crystal, symmetry, case, theory, result
TaNbN2, Pmm2, under 15 GPa, LDA, longest N–neighbour distance in the first coordination sphere 2.192 Å; relative volume variation -3.721 %
Sn2GeSi, Pmm2, "biaxial ε_∥ = +0.5%, (001) plane", PBEsol, computed E_g 0.0 eV